DFT results

formula; symmetry; functional; compression modulus [GPa]
ordered InP₀.₅As₀.₅; #31; DFT-r2SCAN; 63